Computed values

crystal  method  remark  result  measured
KTaO<sub>3</sub>/PbTiO<sub>3</sub> interface, coherently strained to (001)-oriented SrTiO<sub>3</sub>  a dielectric-dependent hybrid + spin-orbit coupling  this method failed a lab check: barrier for electrons  conduction band offset (PbTiO<sub>3</sub> relative to KTaO<sub>3</sub>) -0.133 eV  -
CdS/InP on InP(110)  HSE06 + spin-orbit coupling  this method failed a lab check: barrier for electrons  conduction band offset (InP relative to CdS) 0.208 eV  the interface of InP with CdS: conduction band offset 0.3 eV (CdS's edge is the higher, (110) face, crystalline CdS on InP(110), photoemission)
In<sub>0.9375</sub>Al<sub>0.0625</sub>As<sub>0.75</sub>Sb<sub>0.25</sub>/Al<sub>0.25</sub>Ga<sub>0.75</sub>Sb interface, coherently strained to (001)-oriented GaSb  HSE06 + spin-orbit coupling  -  conduction band offset (Al<sub>0.25</sub>Ga<sub>0.75</sub>Sb relative to In<sub>0.9375</sub>Al<sub>0.0625</sub>As<sub>0.75</sub>Sb<sub>0.25</sub>) 0.962 eV; valence band offset (In<sub>0.9375</sub>Al<sub>0.0625</sub>As<sub>0.75</sub>Sb<sub>0.25</sub> relative to Al<sub>0.25</sub>Ga<sub>0.75</sub>Sb) -0.257 eV; computed band gap E<sub>g</sub> of In<sub>0.9375</sub>Al<sub>0.0625</sub>As<sub>0.75</sub>Sb<sub>0.25</sub> 0.175 eV; computed band gap E<sub>g</sub> of Al<sub>0.25</sub>Ga<sub>0.75</sub>Sb 0.880 eV  -
Cd<sub>0.3125</sub>Mg<sub>0.6875</sub>S/ZnS<sub>0.125</sub>Se<sub>0.875</sub> interface, coherently strained to (001)-oriented Zn<sub>0.25</sub>Mg<sub>0.75</sub>S  HSE06 + spin-orbit coupling  -  conduction band offset (ZnS<sub>0.125</sub>Se<sub>0.875</sub> relative to Cd<sub>0.3125</sub>Mg<sub>0.6875</sub>S) 0.023 eV; valence band offset (Cd<sub>0.3125</sub>Mg<sub>0.6875</sub>S relative to ZnS<sub>0.125</sub>Se<sub>0.875</sub>) -1.127 eV; computed band gap E<sub>g</sub> of Cd<sub>0.3125</sub>Mg<sub>0.6875</sub>S 3.509 eV; computed band gap E<sub>g</sub> of ZnS<sub>0.125</sub>Se<sub>0.875</sub> 2.406 eV  -
InAs<sub>0.625</sub>Sb<sub>0.375</sub>/In<sub>0.1875</sub>Al<sub>0.3125</sub>Ga<sub>0.5</sub>Sb interface, coherently strained to (001)-oriented InAs<sub>0.625</sub>Sb<sub>0.375</sub>  HSE06 + spin-orbit coupling  a layer has next to no gap  conduction band offset (In<sub>0.1875</sub>Al<sub>0.3125</sub>Ga<sub>0.5</sub>Sb relative to InAs<sub>0.625</sub>Sb<sub>0.375</sub>) 0.915 eV; valence band offset (InAs<sub>0.625</sub>Sb<sub>0.375</sub> relative to In<sub>0.1875</sub>Al<sub>0.3125</sub>Ga<sub>0.5</sub>Sb) -0.161 eV; computed band gap E<sub>g</sub> of InAs<sub>0.625</sub>Sb<sub>0.375</sub> 0.005 eV; computed band gap E<sub>g</sub> of In<sub>0.1875</sub>Al<sub>0.3125</sub>Ga<sub>0.5</sub>Sb 0.758 eV  -
ZnSe0.3125Te0.6875/Hg0.375Zn0.25Cd0.375S0.75Te0.25 on ZnSe0.3125Te0.6875(001)  HSE06 + spin-orbit coupling  -  conduction band offset (Hg<sub>0.375</sub>Zn<sub>0.25</sub>Cd<sub>0.375</sub>S<sub>0.75</sub>Te<sub>0.25</sub> relative to ZnSe<sub>0.3125</sub>Te<sub>0.6875</sub>) -1.259 eV; valence band offset (ZnSe<sub>0.3125</sub>Te<sub>0.6875</sub> relative to Hg<sub>0.375</sub>Zn<sub>0.25</sub>Cd<sub>0.375</sub>S<sub>0.75</sub>Te<sub>0.25</sub>) 0.427 eV; computed band gap E<sub>g</sub> of ZnSe<sub>0.3125</sub>Te<sub>0.6875</sub> 1.870 eV; computed band gap E<sub>g</sub> of Hg<sub>0.375</sub>Zn<sub>0.25</sub>Cd<sub>0.375</sub>S<sub>0.75</sub>Te<sub>0.25</sub> 1.038 eV  -
AlAs0.5P0.5/GaAs on GaAs(001)  HSE06 + spin-orbit coupling  -  conduction band offset (GaAs relative to AlAs<sub>0.5</sub>P<sub>0.5</sub>) 0.136 eV; valence band offset (AlAs<sub>0.5</sub>P<sub>0.5</sub> relative to GaAs) -0.755 eV; computed band gap E<sub>g</sub> of AlAs<sub>0.5</sub>P<sub>0.5</sub> 1.923 eV; computed band gap E<sub>g</sub> of GaAs 1.304 eV  -
Si0.1875Ge0.8125/Ge0.96875Sn0.03125 on Ge(001)  HSE06 + spin-orbit coupling  -  conduction band offset (Ge<sub>0.96875</sub>Sn<sub>0.03125</sub> relative to Si<sub>0.1875</sub>Ge<sub>0.8125</sub>) -0.025 eV; valence band offset (Si<sub>0.1875</sub>Ge<sub>0.8125</sub> relative to Ge<sub>0.96875</sub>Sn<sub>0.03125</sub>) -0.185 eV; computed band gap E<sub>g</sub> of Si<sub>0.1875</sub>Ge<sub>0.8125</sub> 0.824 eV; computed band gap E<sub>g</sub> of Ge<sub>0.96875</sub>Sn<sub>0.03125</sub> 0.614 eV  -